Calculated properties

Formula & Space group & Functional & Result \\
\hline
AgLaP₂Se₆ & #163 & r2SCAN+rVV10 & Se 4p electron count per atom (filled states) 4.5; selenium 4p band centre (filled states only, valence band top at zero) -2.38 eV \\
Mg₃PbCs₄F₁₂ & #166 & r²SCAN & Cs 5p electron count per atom (filled states) 5.9; cesium 5p band centre (filled states only, valence band top at zero) -5.67 eV; Pb 6s electron count per atom (filled states) 1.9; lead 6s band centre (filled states only, valence band top at zero) -4.15 eV; Pb 6p electron count per atom (filled states) 0.7; lead 6p band centre (filled states only, valence band top at zero) -3.48 eV \\